Simulation summary

## HfCuSi2 in P4/nmm
DFT (r2SCAN) results
atomic volume: 15.1 A^3/atom

## Ni2AlSi3 in P-4m2
DFT (r2SCAN) results
atomic volume: 13.2 A^3/atom

## Ti2Ta2Cu3 in P6/mmm
isotropic Eliashberg theory in PBEsol results
superconducting Tc within the isotropic approximation to Eliashberg theory: 2.7 K

## SrBi2S4 in R-3m
r2SCAN+rVV10 results
static dielectric constant: 34.3

## CaMg2Bi2 in P-3m1, temperature: 300
Boltzmann equation in PET-MAD (on a structure that the potential relaxed and DFT didn't) results
phonon mean free path at 50% cumulative lattice thermal conductivity at 300 K (BTE, machine-learning potential): 54.4 nm

## Co3Cu2Be2Ga2 in I4/mmm
DFT (r2SCAN) results
largest local moment: 0.66 μ_B
magnetization: 0.00 T
absolute spin polarisation at the Fermi level: 0.0 %
lowest energy among non-FM spin configurations, referenced to FM: -11 meV per magnetic atom

## PaRh3Be in Pm-3m
DFT (r2SCAN) results
net magnetic moment μ: 0.00 μB/atom

## KBeB2N3 in Cmcm
hybrid DFT (HSE06) results
atomic volume: 13.2 A^3/atom